formula	case	method	remark	energy of mixing from FeS and FeSe as such sheets [meV/atom]
ordered FeSe0.25S0.75	atomically thin sheet	DFT-PBE	doubtful: it includes the strain energy of another functional's geometry	-4.103